Calculated properties

Within r²SCAN, monoclinic intermetallic Mn3Pd7 (C2/m, monoclinic) is found to have a net magnetization of 0.00 μB per atom. Within r²SCAN, tetragonal Cd2AsI (I-42d, tetragonal) is found to have a mean atomic volume of 34.0 Å^3/atom. Within HSE06, trigonal bismuth tin selenide (Bi2Sn2Se5) (P-3m1, trigonal) is found to have a calculated smallest direct band-gap energy E_g,dir of 0.59 eV. Within r2SCAN+U, monoclinic hafnium titanium oxide (HfTiO4) (P2/c, monoclinic) is found to have a calculated density of 7.64 g cm⁻³. In experiments on HfTiO4 (Pbcn), the density is 7.21 g/cm³. Ca4SmO(BO3)3 (Cm) was studied in HSE06 (remark: 4f levels left out), where its calculated smallest direct band-gap energy E_g,dir equals 6.16 eV. tetragonal Ga4GeSb2Se (I-4, tetragonal) (temperature: 600, bands: hse06, carriers: electrons, doping: 19) was studied in r2SCAN's bands fitted to HSE06's (with spin-orbit coupling), where its band gap used in the calculation (HSE06 with spin-orbit coupling) equals 0.70 eV. Within r2SCAN+rVV10, the (3 1 0) surface plane of orthorhombic rubidium silver arsenide (Rb2AgAs) (Cmcm, orthorhombic) (remark: perhaps lowered by a distortion) is found to have a specific surface energy of 0.53 J m⁻². Within r²SCAN, a (0 1 0)-oriented orthorhombic Hf3C2N surface (Immm, orthorhombic) is found to have a specific surface energy of 1.76 J m⁻².